Calculations on a C atom (in a molecule with no bond to the surface; bonded to H and 2 C; one of 3 alike) of intact adsorbed pyridine on α-cristobalite SiO2(101) with 4.9 Q³ silanols/nm² (0.61 nm⁻² coverage) with PBEsol ΔSCF on r2SCAN+rVV10 geometries (remark: its lab check passed, but had no case like this) yield a C 1s core-electron binding energy (CEBE) from the adsorbate-free substrate's vacuum level on a scale anchored to one measured line of 290.85 eV.